Simulation summary

compound	theory	lattice constant a [Å]	measured
andradite (Fe$_{2}$Ca$_{3}$Si$_{3}$O$_{12}$)	LAK	12.119	a = 12.048 Å (garnet, 298 K, X-ray diffraction)